Calculated properties

Within TASK on r2SCAN geometries, rutile GeO₂ (P42/mnm) doped with W on 4.17% of the Ge sites (1.5×10²¹ cm⁻³) (neutral dopants repeated periodically, r2SCAN lattice constants of the undoped host, site symmetry mmm (D2h), SOC neglected) (remark: not checked against measurements; another form is close in energy, and other methods may prefer it) is found to have a W-projected weight of the conduction-band edge of 0.5 % and a minority-spin CBM minus majority-spin CBM of 0.036 eV.